Crystal	Symmetry	System	Functional	Remark	Electron work function [eV]
Ge1 Pd1 Pt1	No. 186	(10-10) surface, 3.5 Å film	r²SCAN+SOC	doubtful	4.87
Y4C2Te	R-3m	(11-20) surface, 3.7 Å film	r2SCAN	-	2.32
Ti2MoGe2Si4	C222	(001) surface, 6.5 Å film	HSE06	-	3.76
Ca2 N2 Rh1	No. 139	(001) surface, 12.2 Å film	optB88-vdW	-	2.83